Calculated properties

| Compound | Symmetry | Functional | Result |
|---|---|---|---|
| Cu6MnWSe8 | P-4m2 | DFT (r2SCAN) | mean Bader charge (Cu) 0.41 e; mean Bader charge (Mn) 1.01 e; mean Bader charge (W) 1.26 e; mean Bader charge (Se) -0.59 e |
| YSiF7 | P2_1/c | DFT (r2SCAN) | nearest neighbours (Si–F) 1.69 Å; nearest neighbours (Y–F) 2.16 Å |
| Ca2SiTe4 | Pnma | r2SCAN+rVV10 | energy of formation -1.09 eV/atom |
| KLi2RhF6 | C2/c | hybrid DFT (HSE06) | calculated band gap 4.55 eV |
| La2MnC2 | C2/m | DFT (r2SCAN) | shear modulus 36.9 GPa; Young's modulus 95.6 GPa; Poisson ratio 0.30; density 6.50 g/cm³; hydrostatic bulk modulus 76.9 GPa; universal anisotropy index 0.81 |
| CsTl2TmCl6 | R3 | r2SCAN+rVV10 | energy of formation -2.03 eV/atom |
| Mg4Mo3O12 | Pnma | r2SCAN+U | electron mass (along a) 4.8 m_e; electron mass (along b) 11 m_e |
| Ti2VCo3 | P4/mmm | DFT (r2SCAN) | mean Bader charge (Ti) 1.33 e; mean Bader charge (V) 0.87 e; mean Bader charge (Co) -1.17 e |
| Sr5Sn4 | C2/m | DFT (r2SCAN) | states at the Fermi level 0.27 per eV per atom |
| MnPd3Pt | Cmcm | DFT (r2SCAN) | volume 15.1 Å³/atom |
| HfZr3O | Pm-3m | DFT (r2SCAN) | elastic constant (C11) 207 GPa; elastic constant (C12) 98.9 GPa; elastic constant (C44) 88.7 GPa |
| C4H6AgN3O5 | Pnma | r2SCAN+rVV10 | mean electron mass 4.40 m_e |
| K3GdP2 | Ibam | r2SCAN+rVV10 shifted to the HSE06 gap | calculated onset above band gap 0.43 eV; onset of direct absorption at 10 per μm 2.65 eV; direct absorption at 589 nm 0.27 per μm; efficiency of an ideal solar cell 0.5 μm thick by direct absorption 15.6 % |
| Ca3Rh4P4 | I-43m | DFT (r2SCAN) | electrons per atom (filled shells, Rh 4d) 8.4; band centre from the Fermi level (filled shells, Rh 4d) -3.48 eV; electrons per atom (filled shells, P 3p) 3.9; band centre from the Fermi level (filled shells, P 3p) -4.58 eV |
| Ag3Zn7Ga2 | P2/m | DFT (r2SCAN) | states at the Fermi level per eV per atom of its element (Ag 4d) 0.043; states at the Fermi level per eV per atom of its element (Zn 3d) 0.006; states at the Fermi level per eV per atom of its element (Ga 4s) 0.084; states at the Fermi level per eV per atom of its element (Ga 4p) 0.36 |
| RbBaUSe4 | I4mm | r2SCAN+rVV10 | band centre from the valence band top (filled shells, U 5f) -0.92 eV; electrons per atom (filled shells, Se 4p) 4.7; band centre from the valence band top (filled shells, Se 4p) -1.77 eV |
| TaW5Mo2 | Pbam | DFT (r2SCAN) | states at Fermi level with spin-orbit coupling 0.38 per eV per atom |
| HfCo6Si6 | P6/mmm | DFT (r2SCAN) | states at Fermi level with spin-orbit coupling 0.50 per eV per atom; cohesive energy with spin-orbit coupling 5.19 eV/atom |
| Pd2Te3 | R-3m | r2SCAN+rVV10 | bulk modulus 66 GPa |
| ScHTe | P-6m2 | DFT (r2SCAN) | volume 16.7 Å³/atom |
| Hf3Ti2Ge3 | P6_3/mcm | DFT (r2SCAN) | unscreened plasma energy of free electrons 2.57 eV; least unscreened plasma energy over polarisations 2.30 eV; lowest plasmon 18.66 eV; sunlight absorbed by an opaque piece 48 %; daylight through a 10 nm film 18 %; width of hyperbolic range 0.00 eV |
| ZrCuAs2 | P4/nmm | DFT (r2SCAN) | volume 16.9 Å³/atom |
| BaAu2Zn5 | Immm | DFT (r2SCAN) | interband ε2 (0.5 eV) 71; interband ε2 (0.75 eV) 43; interband ε2 (1 eV) 44; interband ε2 (1.25 eV) 34; interband ε2 (1.5 eV) 29; interband ε2 (2 eV) 21 |
| Am6HfO12 | R-3 | DFT (r2SCAN) | states at Fermi level with spin-orbit coupling 0.64 per eV per atom |